DFT results

Q: What does DD-r2SCANH with spin-orbit coupling give for Ba2Zr7O16 [R-3]?
A: The calculated band gap is 6.21 eV.